First-principles data

We ran DFT-r2SCAN on tetragonal In₂Au₄SbBi (I4/mmm) and found that its density of states within about 0.4 eV of the Fermi energy is 0.402 states/eV per atom. When a neutral H interstitial in Ba2Pt3PdZn4 (P-4m2) (30-atom cell) is calculated with DFT-PBEsol, the density of states within about 0.4 eV of the Fermi energy is 0.349 states/eV per atom. We ran r²SCAN+rVV10+SOC on a neutral Ga interstitial in Pt3GaO8 (R-3m) (24-atom cell) and found that its density of states within about 0.4 eV of the Fermi energy is 0.341 states/eV per atom. When indium on the gold site (12-fold site) in orthorhombic Au₅Pd₅Sr₂ (Pmmm) (substituted fraction x = 1/10) is calculated with DFT-HSE06, the density of states within about 0.4 eV of the Fermi energy is 0.240 states/eV per atom. We ran optB88-vdW on Hf substituting for Sc in MgY2ScC (P4/mmm) (1 in 6) and found that its density of states within about 0.4 eV of the Fermi energy is 0.835 states/eV per atom. We ran DFT-PBEsol on Pd5Ag2Cu2Sn3 (Imm2) and found that its density of states within about 0.4 eV of the Fermi energy is 0.385 states/eV per atom. We ran HSEsol on orthorhombic Zn₄AuAgZr₂ (Amm2) and found that its density of states within about 0.4 eV of the Fermi energy is 0.389 states/eV per atom. When tetragonal BiFeO₄ (I4₁md) is calculated with r²SCAN+rVV10, the density of states within about 0.4 eV of the Fermi energy is 0.161 states/eV per atom, the spin polarisation near the Fermi level is 61.83 % and the highest spin magnetic moment among all atomic sites is 4.047 μB. We ran DFT-r2SCAN on a neutral vacancy on the nickel sublattice in cubic NiRh₂Ge (Fm3̄m) (supercell size: 32 atoms) and found that its density of states within about 0.4 eV of the Fermi energy is 0.702 states/eV per atom, its spin polarisation near the Fermi level is -60.82 %, its total magnetic moment per cell is 10.44 μB and its highest spin magnetic moment among all atomic sites is 0.932 μB. When Y2MnPt3Si4 (P-4m2) is calculated with r²SCAN+rVV10, the density of states within about 0.4 eV of the Fermi energy is 0.482 states/eV per atom. We ran HISS on trigonal Pt₈Rh₁₁CuRu₂₀ (P3m1) and found that its density of states within about 0.4 eV of the Fermi energy is 0.854 states/eV per atom. When tantalum on the scandium site (site 1 of 5) in tetragonal Al₃TiSc₁₂ (P4/mmm) (substituted fraction x = 1/24) is calculated with r²SCAN+SOC, the density of states within about 0.4 eV of the Fermi energy is 1.242 states/eV per atom. When a neutral vacancy on the titanium sublattice in cubic AuNi₄Ti (F4̄3m) (supercell size: 24 atoms) is calculated with r²SCAN+rVV10, the density of states within about 0.4 eV of the Fermi energy is 0.965 states/eV per atom. When a neutral interstitial carbon atom in trigonal SnAl₃IrY₃Ge (P3) (supercell size: 27 atoms) is calculated with DFT-r2SCAN, the density of states within about 0.4 eV of the Fermi energy is 0.317 states/eV per atom. We ran MS-B86bl on orthorhombic AlAu₂ (Pnma) and found that its density of states within about 0.4 eV of the Fermi energy is 0.221 states/eV per atom. We ran DFT-r2SCAN on a neutral vacancy on the oxygen sublattice (site 2 of 2) in monoclinic RuLiO₃ (C2/m) (supercell size: 30 atoms) and found that its density of states within about 0.4 eV of the Fermi energy is 0.450 states/eV per atom. When trigonal GaRhMg (P31m) is calculated with SCAN, the density of states within about 0.4 eV of the Fermi energy is 0.363 states/eV per atom. We ran GAM on titanium on the hafnium site (next to 5 Hf, 4 Rh and 4 Zr) in tetragonal ordered Hf₁.₅Zr₀.₅Rh (P4mm) (substituted fraction x = 1/12) and found that its density of states within about 0.4 eV of the Fermi energy is 0.853 states/eV per atom. When trigonal ordered ZrTaSe₃.₇₅S₀.₂₅ (P3m1) is calculated with r²SCAN+D3(BJ), the density of states within about 0.4 eV of the Fermi energy is 0.355 states/eV per atom. We ran DFT (LDA) on S substituting for O in Fe3AuO (Cmcm) (1 in 6) and found that its density of states within about 0.4 eV of the Fermi energy is 0.803 states/eV per atom, its spin polarisation near the Fermi level is -52.95 %, its total magnetic moment per cell is 52.1 μB and its highest spin magnetic moment among all atomic sites is 2.953 μB. We ran rev-vdW-DF2 on zinc on the gallium site in orthorhombic Ga₄Pt₅Ba₂ (Fmmm) (substituted fraction x = 1/12) and found that its density of states within about 0.4 eV of the Fermi energy is 0.385 states/eV per atom. We ran AM05 on VB (P21/m) and found that its density of states within about 0.4 eV of the Fermi energy is 0.333 states/eV per atom. When silicon on the carbon site (next to 6 V) in rhombohedral V₃Nb₂Ta₂C₇ (R3̄m) (14.3% Si substitution) is calculated with HSE03, the density of states within about 0.4 eV of the Fermi energy is 0.445 states/eV per atom. We ran HSE06+D3(BJ) on copper on the silver site in orthorhombic AgS₂ (Fmmm) (substituted fraction x = 1/10) and found that its density of states within about 0.4 eV of the Fermi energy is 0.109 states/eV per atom. When gold on the ruthenium site in cubic InRuNb₆ (Pm3̄) (substituted fraction x = 1/4) is calculated with vdW-DF-cx, the density of states within about 0.4 eV of the Fermi energy is 0.924 states/eV per atom. When a neutral aluminum-on-yttrium antisite in tetragonal Al₄Ga₂PdY (P4/mmm) (supercell size: 32 atoms) is calculated with DFT-r2SCAN, the density of states within about 0.4 eV of the Fermi energy is 0.258 states/eV per atom. When orthorhombic SnAl₂Sr₃Ge (Imm2) is calculated with r²SCAN+rVV10, the density of states within about 0.4 eV of the Fermi energy is 0.283 states/eV per atom. We ran DFT-PBEsol on C substituting for B in Sc2Rh5GaB2 (P4/mbm) (1 in 8) and found that its density of states within about 0.4 eV of the Fermi energy is 0.285 states/eV per atom. When Pt12PdIn3 (P4/mmm) is calculated with DFT (LDA), the density of states within about 0.4 eV of the Fermi energy is 0.847 states/eV per atom. When monoclinic ordered CaHf₀.₅Zr₀.₅Sb₂ (P2/m) is calculated with BLYP, the density of states within about 0.4 eV of the Fermi energy is 0.262 states/eV per atom. We ran HSE12 on Se substituting for P (next to 6 Ti) in HfTi3As2P2 (P3m1) (1 in 8) and found that its density of states within about 0.4 eV of the Fermi energy is 0.241 states/eV per atom. When copper on the cobalt site in cubic SnCoLa₃ (Pm3̄m) (substituted fraction x = 1/8) is calculated with DFT-HSE06, the density of states within about 0.4 eV of the Fermi energy is 0.495 states/eV per atom.